First-principles data

According to DFT (LDA), the (100) surface of In2AlAs3 (I-4m2) (6.4 Å film) has a CBM depth below vacuum of 4.88 eV.
According to DFT-PBEsol, the (101) face of ThCr2Si2-type Co2SrP2 (10.6 Å film) has a density of states N(E) averaged over approximately E_F ± 0.2 eV of 0.636 states/eV per atom.
According to DFT-PBEsol, GaScY2N4 (R3m, No. 160) has a length of lattice vector a of 3.287 Å, a length of lattice vector c of 31.43 Å, a mass density of 5.901 g/cc, an average nearest-neighbour interatomic distance of 2.285 Å and a minimum nearest-neighbour distance of 2.209 Å.
At the DFT (LDA) level, the (100) face of Ga3PSb2 (Imm2, No. 44) (6.2 Å film) shows a CBM depth below vacuum of 4.82 eV.